crystal	symmetry	system	method	remark	result
tetragonal MoGaO4	I41md, no. 109	-	r²SCAN	-	largest on-site spin moment 0.611 μ_B
Ba5Mg4In4	C2/m	(101) surface, 14.1 Å film	HSE	doubtful: it includes the strain energy of another functional's geometry	surface energy σ 0.54 J m-2
FrAgF5	C2/m	neutral Cu interstitial, 28-atom cell, from the pure elements	r2SCAN+SOC	doubtful: it includes the strain energy of another functional's geometry	formation energy -2.01 eV
SrSn2O3	Cmcm	-	vdW-DF2	-	ΔEf -2.11 eV atom⁻¹
LaTiO3	R-3c	-	PBEsol+DMFT	-	largest persistent d-electron local moment in the paramagnet 0.399 μ_B; largest instantaneous d-shell magnetic moment 1.351 μ_B
SrIr4Ga2Ge4	-	thin (001)-oriented layer, ca. 9 Å thick, in the ordered crystal's own setting	mBEEF	-	mean density of states in a window of roughly ±0.2 eV centred on EF 0.410 states/eV per atom
Rh2PdSi2	P4/mbm	(101) surface, 10.3 Å film	r²SCAN	-	mean density of states in a window of roughly ±0.2 eV centred on EF 0.428 states/eV per atom
tetragonal FeRh4	I4/mmm, no. 139	neutral interstitial nitrogen atom, 25-atom supercell, Rh-rich conditions	r²SCAN	not the ground state	formation energy 0.79 eV
ZrTe3	P21/m	Ti substituting for Zr, 1 in 8	r2SCAN+D3(BJ)	-	mean density of states in a window of roughly ±0.4 eV centred on EF 0.274 states/eV per atom
rhombohedral In3Se4	R-3m, no. 166	copper at the indium position (6-fold site), on 1 of 12 sublattice sites	r²SCAN	doubtful: it includes the strain energy of another functional's geometry	substitution energy E_sub 0.54 eV
monoclinic Ta6SbAs8P3	Cm, no. 8	middle pair	r2SCAN+SOC	doubtful: it includes the strain energy of another functional's geometry	binding energy Eb of the defect pair (negative for attraction) -0.123 eV
orthorhombic ordered Al0.625In0.375	Amm2, no. 38	-	vdW-DF3-opt1	doubtful: it includes the strain energy of another functional's geometry	enthalpy of mixing ΔH_mix with respect to pure P63/mmc aluminum and P63/mmc indium 142.0 meV per atom
rhombohedral HfTaNb2C4	R3m, no. 160	oxygen at the carbon position (next to 3 Hf and 3 Nb), on 1 of 16 sublattice sites	r²SCAN	-	mean density of states in a window of roughly ±0.4 eV centred on EF 0.274 states/eV per atom
orthorhombic Y2Ni2Sn	Immm, no. 71	-	v2-sregTM	-	mean density of states in a window of roughly ±0.2 eV centred on EF 0.731 states/eV per atom
trigonal Ta2Ti2Cu3	P3m1, no. 156	-	EAM (force field)	-	Hill-averaged shear modulus GH 29.45 GPa; polycrystalline Young's modulus (Hill) 81.66 GPa; highest Γ-point phonon frequency of the simulation cell 346.6 cm^-1; ΔE_mix vs. P6/mmm Ta4Cu3 and P6/mmm Ti4Cu3 70.91 meV per atom; Poisson's ratio (Hill) 0.386; longitudinal sound velocity vl (polycrystalline) 3.958 km s⁻¹
trigonal ordered AlP0.5As0.5	P3m1, no. 156	neutral arsenic vacancy (site 4 of 4), cell size N_atoms = 64	r2SCAN+D4	doubtful	calculated largest Eg near the Fermi energy 0.402 eV